Calculated properties

Mg4Al3In (R-3m); PBEsol; average DOS within approximately ±0.4 eV of the Fermi level: 0.415 states/eV per atom; maximum zone-centre vibrational frequency of the computational cell: 287.4 cm⁻¹; excess enthalpy over a mechanical mixture of R-3m MgAl and R-3m MgIn: 17.83 meV/atom
Mn2Al5 (P4/mbm), Zn substituting for Mn, 25% Zn; PBE; average DOS within approximately ±0.4 eV of the Fermi level: 0.457 states/eV per atom; spin polarisation near the Fermi level: -16.81 %; M_tot per cell: 5.169 μ_B; maximum local spin moment: 1.983 μ_B
L12 FePd3 (Pm-3m, no. 221), Zn_Fe, 1-in-8 replacement; r2SCAN; average DOS within approximately ±0.4 eV of the Fermi level: 0.728 states/eV per atom; spin polarisation near the Fermi level: -37.27 %; M_tot per cell: 31.13 μ_B; maximum local spin moment: 3.503 μ_B
cobalt phosphide (CoP3) (Im-3, no. 204), Pt_Co, 1-in-8 replacement; r2SCAN (remark: doubtful); average DOS within approximately ±0.4 eV of the Fermi level: 0.165 states/eV per atom